{"compound": "gaseous Mn(SiH3)(CO)4⁺", "system": "doublet, rearranged, cation of: tetracarbonyl(silyl)manganese", "method": "ωB97X-D3(BJ)", "Hirshfeld charge on Mn [e]": 0.03, "Hirshfeld spin on Mn": 0.95}
{"compound": "gaseous MnCp(CO)(PH3)⁻", "system": "doublet, anion of: carbonyl(cyclopentadienyl)(phosphine)manganese", "method": "ωB97X-D3(BJ)", "Hirshfeld charge on Mn [e]": -0.12, "Hirshfeld charge on the Cp ligand [e]": -0.38, "carbonyl ligand Hirshfeld charge q(CO) [e]": -0.41, "net charge on coordinated phosphine from Hirshfeld population analysis [e]": -0.10, "Hirshfeld spin on Mn": 1.22, "Hirshfeld spin population of the cyclopentadienyl (Cp) group": 0.04}